* RbAcS₂ (P6₃/mmc): HSE06 (remark: without LO-TO splitting) highest phonon wavenumber at q = 0 (without LO–TO splitting) 253 cm⁻¹
* TaBO4 (I41/amd): r2SCAN (remark: without LO-TO splitting) highest phonon wavenumber at q = 0 (without LO–TO splitting) 1004 cm⁻¹
* LaB₃O₆ (R3): HSE06 (remark: without LO-TO splitting) highest phonon wavenumber at q = 0 (without LO–TO splitting) 1081 cm⁻¹
* PN₂H (P1): r2SCAN (remark: without LO-TO splitting) highest phonon wavenumber at q = 0 (without LO–TO splitting) 3528 cm⁻¹
* Ba₂TaMoO₆ (Fm3̄m): PBE+U (remark: without LO-TO splitting) highest phonon wavenumber at q = 0 (without LO–TO splitting) 782 cm⁻¹
* Sb4H3Cl9 (Pm): r2SCAN+D4 (remark: without LO-TO splitting) highest phonon wavenumber at q = 0 (without LO–TO splitting) 1920 cm⁻¹
* TlBa₂NbO₆ (R3̄): HSE06 (remark: without LO-TO splitting) highest phonon wavenumber at q = 0 (without LO–TO splitting) 792 cm⁻¹
* GaGeBr₅ (P1̄): r2SCAN+D4 (remark: without LO-TO splitting) highest phonon wavenumber at q = 0 (without LO–TO splitting) 306 cm⁻¹
* Be3H4ClF (P1): HSE06 (remark: without LO-TO splitting) highest phonon wavenumber at q = 0 (without LO–TO splitting) 2063 cm⁻¹
* BaPa₂O₆ (P3̄m1): r2SCAN (remark: without LO-TO splitting) highest phonon wavenumber at q = 0 (without LO–TO splitting) 712 cm⁻¹
* CaGeF6 (Pna21): r2SCAN (remark: without LO-TO splitting) highest phonon wavenumber at q = 0 (without LO–TO splitting) 660 cm⁻¹
* Li2Cu(CN)3 (P3m1): r2SCAN (remark: without LO-TO splitting) highest phonon wavenumber at q = 0 (without LO–TO splitting) 2225 cm⁻¹
* AsSeI (P3m1): r2SCAN+rVV10 (remark: without LO-TO splitting) highest phonon wavenumber at q = 0 (without LO–TO splitting) 238 cm⁻¹
* RbNa₂As (Fm3̄m): r2SCAN (remark: without LO-TO splitting) highest phonon wavenumber at q = 0 (without LO–TO splitting) 151 cm⁻¹
* LiSc(CO₃)₂ (R3̄): HSE06 (remark: without LO-TO splitting) highest phonon wavenumber at q = 0 (without LO–TO splitting) 1477 cm⁻¹
* SnCl2 (P21/c): r2SCAN+rVV10 (remark: without LO-TO splitting) highest phonon wavenumber at q = 0 (without LO–TO splitting) 241 cm⁻¹